DFT results

Compound; Case; Method; Remark; Result
cyclo[C(CHO)CHCHCHCH]* → cyclo[C(CO)CHCHCHCH]* + H* on Ir(100); -; r²SCAN+rVV10//rev-vdW-DF2; the same calculation in rev-vdW-DF2 missed its lab check; E_a from the adsorbed reactant 0.65 eV
reaction Rh(EtCp)(CO)2* → Rh(EtCp)(CO)* + CO* on Rh(111) precovered with 10.2 O per nm²; 1.57 nm² cell; r²SCAN+rVV10//rev-vdW-DF2; "the same calculation in rev-vdW-DF2 missed its lab check on clean surfaces' barriers; the slab's lower magnetic state isn't used"; "E_a from the adsorbed reactant 0.21 eV; transition-state energy referenced to the vapor-phase reactant -2.95 eV; transition-state destabilization relative to the clean surface, both energies referenced to the gas (positive = less stable) 0.92 eV"
surface reaction cyclo[C(CH₃)CH₂CH₂CH₂CH](ads) → cyclo[C(CH₃)CH₂CH₂CHCH](ads) + H(ads) on HfN(100) with mixed Hf/N termination; -; RPBE//rev-vdW-DF2; the reactant is unbound in this method, so this means little; E_a from the adsorbed reactant 0.95 eV
the reaction SiClF3* → SiClF2* + F* on Co/Si-terminated CoSi2(110); -; r²SCAN+rVV10//rev-vdW-DF2; "the same calculation in rev-vdW-DF2 missed its lab check; DFT didn't follow the whole path"; "E_a from the adsorbed reactant 0.83 eV; transition-state energy referenced to the vapor-phase reactant 0.46 eV"